Computed values

transition-state theory on r²SCAN+rVV10 run on lone Pb ad-atom on Pt(100) (remark: this method missed its lab check on barriers; the prefactor is assumed, and may be tenfold off) finished: rate per path of exchange with a surface atom (25 °C) = 8.8e-05 s⁻¹, rate per path of exchange with a surface atom (100 °C) = 0.16 s⁻¹, rate per path of exchange with a surface atom (250 °C) = 840 s⁻¹, rate per path of exchange with a surface atom (400 °C) = 97000 s⁻¹
HISS run on InGaZnO₄ (IGZO) in P2/m, Sn–N defect pair (Sn(Ga)–N(O)), ordered cation arrangement, at the O site with 2 Ga and 2 Zn nearest neighbours, mean distance 2.03 Å, net magnetization 1 μB in charge state +1 and 0 μB in charge state 0, metastable structure in charge state 0 (remark: such values missed their lab check) finished: emission width at 0 K (electron capture at charge +1) = 0.48 eV, emission width at 0 K (hole capture at charge 0) = 0.45 eV